DFT results

Compound & Case & Method & Remark & ΔE$_{ads}$ (negative means binding) [eV] \\
\hline
SiMe3(OMe) adsorbed on α-cristobalite SiO2(101) with 2.4 OSiMe3 and 2.4 OH per nm² & non-dissociative adsorption, θ = 0.61 nm⁻² & HSE06-D3//r2SCAN+rVV10 & not checked against measurements; distant slab atoms move, so it may depend on the cell's size; one of several forms of this termination & -0.67 \\